Computed values

Crystal & Symmetry & Theory & Result \\
\hline
Ca2Pd3Pt & #166 & r2SCAN & mean Bader charge (Ca) 1.39 e; mean Bader charge (Pd) -0.60 e; mean Bader charge (Pt) -0.98 e \\
Zr2CoAg & #123 & r2SCAN & mean Bader charge (Zr) 1.25 e; mean Bader charge (Co) -1.38 e; mean Bader charge (Ag) -1.11 e \\